| Crystal | System | Functional | Remark | Defect-induced initial-state Hf 4f CLS of a single atom at 1.8 Å from the centre of the defect [eV] | Defect-induced initial-state Hf 4f CLS of a single atom at 2.0 Å from the centre of the defect [eV] | Defect-induced initial-state O 1s CLS of a single atom at 2.7 Å from the centre of the defect [eV] | Defect-induced initial-state Hf 4f CLS of a single atom at 2.8 Å from the centre of the defect [eV] | Initial-state ΔBE(O 1s) due to the defect (single atom, lower ΔBE of 2 site types 2.8 Å from defect center) [eV] | Defect-induced ΔE_B(O 1s) (initial state, one atom 2.8 Å from the defect center, higher of 2 distinct values there) [eV] |
|---|---|---|---|---|---|---|---|---|---|
| monoclinic HfO2(001) film on an amorphous SiO2 substrate | O vacancy with added 2 H (charge 0; 1.2 Å into the monoclinic HfO2 from the interface; nearest its centre are H at 0.8 Å, H at 1.1 Å and Hf at 1.8 Å) in a stack | PBEsol on HSE06 geometries | atoms' shifts narrowly missed their lab check; one small model of the interface | 0.03 | 0.27 | 0.24 | -0.21 | 0.01 | 0.11 |